DFT results

## LaCuNiGe₂ (No. 119)
DFT-PBEsol results
mass density: 7.841 g/cm³
nearest-neighbor distance averaged over all atoms: 2.563 Å
unit-cell edge length a: 4.172 Å
lattice constant c: 9.889 Å
avg. NN distance at the La site (16 neighbors): 3.226 Å

## Cd₃SeTe₂ (No. 164)
DFT-r2SCAN results
mass density: 7.035 g/cm³
nearest-neighbor distance averaged over all atoms: 2.956 Å
unit-cell edge length a: 4.197 Å
lattice constant c: 10.39 Å
avg. NN distance at the Cd site (6 neighbors): 2.979 Å